Calculated properties

HSE06 on r2SCAN geometries run on a-In2O3, O atom (bonded to 3 In; 2.89 Å from the defect) at an O vacancy holding one H (charge +1; as H on metal; the missing O was bonded to 3 In; nearest metals In at 2.2 Å, In at 2.2 Å, In at 2.3 Å, In at 3.8 Å and In at 3.8 Å) (remark: such values missed their lab check; a learned potential made the glass) finished: C_Q(¹⁷O) = 5.86 MHz
r2SCAN with semicore states run on low-density a-InGaZnO4 (ρ = 5.24 g/cm³), O atom (bonded to 2 In, 1 Ga and 1 Zn at 1.93 to 2.22 Å), pristine, quenched model 5 (remark: such values missed their lab check; a learned potential made the glass) finished: C_Q(¹⁷O) = 2.90 MHz
r²SCAN run on non-crystalline In-Zn oxide of metal composition In:Zn = 1:1, O atom (bonded to 2 In and 2 Zn; 2.85 Å from the defect) at interstitial H (charge +1; as a hydroxyl; nearest metals Zn at 2.2 Å, Zn at 2.3 Å, In at 2.4 Å, Zn at 2.8 Å and In at 2.9 Å) (remark: such values missed their lab check; a learned potential made the glass; the sign means little, as η is near 1) finished: C_Q(¹⁷O) = -1.17 MHz, ηQ = 0.96
HSE06 on r2SCAN geometries run on amorphous 5:1:3 indium-gallium-zinc oxide, O atom (bonded to 3 In and 1 Zn; 2.98 Å from the defect) at an O vacancy holding two H (charge 0; as two H on metals; the missing O was bonded to 2 In and 1 Zn; nearest metals In at 2.1 Å, In at 2.1 Å, Zn at 2.2 Å, In at 3.2 Å and Zn at 3.2 Å) (remark: such values missed their lab check; a learned potential made the glass; the sign means little, as η is near 1) finished: C_Q(¹⁷O) = 2.14 MHz
r²SCAN run on amorphous 2:1:1 indium-gallium-zinc oxide, O atom (bonded to 1 In, 1 Ga and 1 Zn; 2.76 Å from the defect) at an O vacancy (charge 0; the missing O was bonded to 1 In and 2 Ga; nearest metals In at 1.5 Å, Ga at 1.7 Å, Ga at 2.8 Å, Zn at 3.2 Å and Zn at 3.3 Å) (remark: such values missed their lab check; a learned potential made the glass) finished: C_Q(¹⁷O) = 5.33 MHz, ηQ = 0.35
HSE06 on r2SCAN geometries run on amorphous 2:2:1 indium-gallium-zinc oxide, O atom (bonded to 1 In and 2 Ga; 1.61 Å from the defect) at interstitial H (charge +1; as a hydroxyl; nearest metals Ga at 2.3 Å, Ga at 2.5 Å, Ga at 2.6 Å, In at 2.7 Å and In at 3.5 Å) (remark: such values missed their lab check; a learned potential made the glass; includes a lasting rearrangement of the glass; the sign means little, as η is near 1) finished: C_Q(¹⁷O) = 3.26 MHz
LAK on r2SCAN geometries run on amorphous 2:1:2 indium-gallium-zinc oxide, O atom (bonded to 2 In, 1 Ga and 1 Zn; 3.74 Å from the defect) at an O vacancy holding one H (charge +1; as H on metal; the missing O was bonded to 1 In and 2 Ga; nearest metals Ga at 2.1 Å, Ga at 2.4 Å, In at 2.7 Å, Zn at 3.2 Å and Zn at 3.2 Å) (remark: such values missed their lab check; a learned potential made the glass) finished: C_Q(¹⁷O) = -2.78 MHz
r²SCAN run on amorphous 3:1:1 indium-gallium-zinc oxide, O atom (bonded to 3 In and 1 Zn; 2.37 Å from the defect) at interstitial H (charge -1; as a hydroxyl; nearest metals In at 2.7 Å, In at 2.8 Å, In at 2.9 Å, Ga at 2.9 Å and Zn at 3.1 Å) (remark: such values missed their lab check; a learned potential made the glass; it may ionize in a larger cell; metals trap two of the electrons, and in HSE06 such forms are almost never as stable as charge +1; includes a lasting rearrangement of the glass) finished: C_Q(¹⁷O) = 4.72 MHz, ηQ = 0.50